{"compound": "Ti6IrBi", "space_group": "Pm-3, No. 200", "system": "at p = 3 GPa", "method": "vdW-DF-C09", "volume [Å³/atom]": 16.2}
{"compound": "Sn2ZrPbO6", "space_group": "P4mm, No. 99", "system": "at p = 7.5 GPa", "method": "SCAN", "volume [Å³/atom]": 13.4}
{"compound": "YCd4", "space_group": "P21/m", "system": "on the lattice of YGa4", "method": "DFT (PBEsol)", "remark": "doubtful: a control may not isolate what it is meant to, or may not be quite as described", "average nearest-neighbor distance ⟨d_NN⟩ [Å]": 2.917}
{"compound": "CdHgZn2Te4", "space_group": "Pm, No. 6", "system": "-1.2% (001) biaxial strain", "method": "hybrid DFT (HSE06)", "calculated VBM–CBM gap [eV]": 1.27}
{"compound": "Fe3Al2", "space_group": "Fdd2, No. 43", "system": "-1.6% (010) biaxial strain", "method": "DFT (PBEsol)", "volume [Å³/atom]": 11.8}
{"compound": "B2PAs", "space_group": "I-42d, No. 122", "method": "PBEsol+D3(BJ)", "formation energy from the elements [eV atom⁻¹]": -0.24}
{"compound": "Mg3MoN4", "space_group": "C2/m, No. 12", "method": "hybrid DFT (HSE06)", "unit-cell parameter a [Å]": 9.126, "length of lattice vector b [Å]": 7.102, "unit-cell edge length c [Å]": 5.999, "mass per unit volume [g/cc]": 3.842, "average nearest-neighbor distance ⟨d_NN⟩ [Å]": 1.938, "interaxial angle β in the conventional cell [°]": 90.65}
{"compound": "C6H11NO2", "space_group": "P-1, No. 2", "system": "uniaxial strain ∥ [010]: +1%", "method": "HSE06+D3(BJ)", "remark": "doubtful: a label or description may not fit the structure that was computed", "calculated min. direct gap [eV]": 6.600, "harmonic mean of the directional hole effective masses [mₑ]": 3.627}
{"compound": "KRuBi2O6", "space_group": "R3, No. 146", "method": "SevenNet-l3i5 (machine-learned potential)", "elastic stiffness coefficient c44 [GPa]": 23.34, "Poisson's ratio (Voigt–Reuss–Hill average)": 0.390, "polycrystalline longitudinal elastic wave velocity v_l [km s⁻¹]": 3.578, "speed of sound (shear waves, polycrystal) [km s⁻¹]": 1.522, "elastic Debye temperature θ_D [K]": 203.6}
{"compound": "mercuric chloride (HgCl2)", "space_group": "Pnma, No. 62", "system": "+4.5% (100) biaxial strain, out-of-plane dimension fixed", "method": "HSE06+D3", "average nearest-neighbor distance ⟨d_NN⟩ [Å]": 2.287, "minimum first-shell distance around Hg [Å]": 2.285, "maximum distance from Hg to its first-shell neighbors [Å]": 2.290}
{"compound": "NbMo2Mn6Si3", "space_group": "C2/m, No. 12", "method": "DFT (PBEsol)", "formation energy from the elements [eV atom⁻¹]": -0.34}
{"compound": "TbRu2CP", "space_group": "Cmcm, No. 63", "method": "SevenNet-0 (machine-learned potential)", "volume [Å³/atom]": 14.9}